* HCOOH* → CHOH* + O* on acac-precovered Rh(211) (1.7 acac/nm²), 1.78 nm² cell, acac: acetylacetonate: r2SCAN+rVV10//rev-vdW-DF2 (remark: the same calculation in rev-vdW-DF2 missed its lab check on clean surfaces' barriers; any barrier to entering the layer is left out; the slab's lower magnetic state isn't used) Ea,app (from the gas-phase reactant) -0.14 eV
* reaction Cu(P(CH3)3)(Cp)* → Cu(Cp)* + P(CH3)3* on Al-terminated θ-CuAl2(001) precovered with 2.7 CH3CH(CH2)CH3 per nm², 1.83 nm² cell: rev-vdW-DF2 (remark: this method missed its lab check on clean surfaces' barriers; the surface itself rearranges; the layer rearranges into a higher form than its reference, and a lower one may exist; the search may have missed a lower arrangement of the layer) Ea,app (from the gas-phase reactant) -1.49 eV, ΔEa,app (covered − clean), with gas-phase reference states -0.07 eV
* Cl loss from WCl6* to give WCl5* and Cl* on the Si-terminated (112) facet of tetragonal-phase WSi2 already covered by 6.4 Cl adatoms per nm², 1.24 nm² cell: rev-vdW-DF2 (remark: this method missed its lab check on clean surfaces' barriers; the layer has a lower arrangement that the search missed; the barrier may be too high, as the path starts above the reactants' lowest state; the surface itself rearranges; the layer rearranges into a higher form than its reference, and a lower one may exist; may include a further rebuilding of the surface; any barrier to entering the layer is left out) Ea,app (from the gas-phase reactant) -0.32 eV
* the reaction Ru(C6H6)(chd)* → Ru(C6H6)* + chd* on Ru(10-15) precovered with 1.2 chd per nm², 1.69 nm² cell, chd: 1,3-cyclohexadiene: rev-vdW-DF2 (remark: this method missed its lab check on clean surfaces' barriers; DFT didn't follow the whole path) Ea,app (from the gas-phase reactant) -3.15 eV
* the reaction Mo(CH2CHCHCH2)3* → Mo(CH2CHCHCH2)2* + CH2CHCHCH2* on Mo(110) precovered with 1.7 CH2CHCHCH2 per nm², 1.75 nm² cell: r2SCAN+rVV10//rev-vdW-DF2 (remark: the same calculation in rev-vdW-DF2 missed its lab check on clean surfaces' barriers; the barrier may be far too high, as the path may not begin at the reactant's lowest pose; a lower path, on which other bonds change too, may exist; any barrier to entering the layer is left out; only an estimate, as no saddle converged) Ea,app (from the gas-phase reactant) -1.89 eV
* SiH2Cl2* → SiH2Cl* + Cl* on Si-terminated CoSi2(111) with 3.4 EtCp nm⁻² preadsorbed, 1.49 nm² cell: RPBE//rev-vdW-DF2 (remark: the layer has a lower arrangement that the search missed; only an estimate, as no saddle converged) Ea,app (from the gas-phase reactant) 2.86 eV
* the reaction (CH3)2NNH2* → N(CH3)2* + NH2* on Ir(111) precovered with 1.9 hfac per nm², 1.61 nm² cell, hfac: hexafluoroacetylacetonate: RPBE//rev-vdW-DF2 (remark: any barrier to entering the layer is left out) Ea,app (from the gas-phase reactant) -0.07 eV
* Si3H8* → SiH3SiH2SiH2* + H*, Co/Si-terminated CoSi(100), 3.2 Me-amd nm⁻² precoverage, 1.56 nm² cell, Me-amd: N,N'-dimethylacetamidinate: r2SCAN+rVV10//rev-vdW-DF2 (remark: the same calculation in rev-vdW-DF2 missed its lab check on clean surfaces' barriers; the layer has a lower arrangement that the search missed; the slab's lower magnetic state isn't used) Ea,app (from the gas-phase reactant) -0.55 eV